{"formula": "BiIn2GaSe6", "sg": "R3", "xc": "SevenNet-0 (machine-learned potential)", "volume [Å³/atom]": 26.9}
{"formula": "AgAu2Sn", "sg": "Pmm2", "case": "+2.4% uniaxial strain along [010]", "xc": "r²SCAN", "volume [Å³/atom]": 19.1}